First-principles data

We ran r2SCAN+rVV10 on AlEt2Cl adsorbed on hydroxylated α-Al2O3(0001), with 15.3 bridging OH per nm² (coverage 0.73 per nm², intact) and found that its E$_{def}$(surface) is 0.60 eV, its adsorbate strain energy (distortion/interaction analysis) is 0.80 eV, its interaction energy between the distorted adsorbate and distorted surface is -3.45 eV and its non-local dispersion part of the adsorption energy is -0.50 eV.
We ran r2SCAN on interstitial oxygen in amorphous indium zinc oxide (In:Zn = 1:1) (at a site where it rests at charge 0 as a peroxide ion, with O bonded to Zn at 2.16 Å, In at 2.18 Å, In at 2.30 Å, and O bonded to Zn at 2.16 Å, In at 2.16 Å, In at 2.39 Å, Fermi level at the conduction band minimum, against ½O2) (remark: a learned potential made the glass; not checked against measurements, and a related check on crystals missed; one site in one model) and found that its energy required to form the defect in charge state 0 is 0.75 eV and its energy required to form the defect in charge state -2 is -0.41 eV.
When an O atom (bonded to 2 Ga and 1 Zn; 3.49 Å from the defect) at an O vacancy (charge +2; the missing O was bonded to 1 In, 1 Ga and 1 Zn; nearest metals In at 2.6 Å, Zn at 2.9 Å and Zn at 3.4 Å) in low-density a-InGaZnO$_4$ model with ρ = 5.24 g·cm⁻³ is calculated with r2SCAN (remark: not checked against measurements; a learned potential made the glass; includes a lasting rearrangement of the glass; without the cell's charged background, about 0.2 eV higher per unit of positive charge; with the core hole its sign may differ), the initial-state contribution to the O 1s binding energy shift from the average over O atoms in the defect-free film is 0.37 eV and the initial-state O 1s core-level shift (CLS) from the same atom's binding energy in the pristine structure is 0.37 eV.
When a Zn atom (bonded to 5 O; 2.94 Å from the defect) at interstitial H (charge -1; as H on metal; nearest metals Ga at 1.8 Å, In at 1.8 Å, Zn at 2.9 Å, In at 3.0 Å and In at 3.3 Å) in a-In–Ga–Zn–O with cation ratio In:Ga:Zn = 3:1:2 is calculated with HSE06 on r2SCAN geometries (remark: such values missed their lab check; a learned potential made the glass; usually not the lowest form at this charge; the sign means little, as η is near 1), the ⁶⁷Zn C_Q is 19.5 MHz.
We ran CCSD(T)//ωB97X-D3(BJ) on the gas-phase dissociative ionization e⁻ + SiCl2(NHMe2) → SiCl(NHMe2)⁺ + Cl + 2 e⁻ (remark: not checked against measurements) and found that its minimum energy thermochemically required for the reaction at 0 K is 10.33 eV.
We ran ωB97M(2)//PBE0-D3(BJ) on the gas-phase reaction Ta(CH2SiMe3)Cl4 → TaCl4 + CH2SiMe3 and found that its bond dissociation enthalpy, ΔH_298 is 257.3 kJ mol⁻¹.
When WOCl$_4$ + HI → WOCl$_3$I + HCl (gas-phase protonolysis) is calculated with ωB97M-V//ωB97X-D3(BJ) (remark: this method missed its lab check on transition metals' reaction enthalpies), the molar reaction enthalpy Δ$_r$H at T = 298 K is 12.1 kJ mol⁻¹, the Gibbs free energy of reaction at 100 °C and 1 bar is 8.3 kJ mol⁻¹, the Gibbs free energy of reaction at 200 °C and 1 bar is 7.5 kJ mol⁻¹, the Gibbs free energy of reaction at 300 °C and 1 bar is 6.6 kJ mol⁻¹ and the Gibbs free energy of reaction at 400 °C and 1 bar is 5.8 kJ mol⁻¹.
We ran RPBE-D3//r2SCAN+rVV10 on atomic N adsorbed on α-cristobalite SiO2(101) with 4.9 Si-CH3 per nm² (coverage 0.61 per nm², reacted: CH3N (with CH3 from the surface, on Si)) (remark: not checked against measurements; other products may be lower) and found that its adsorption energy with surface reaction, referenced to the gas-phase molecule (exothermic negative) is -3.71 eV.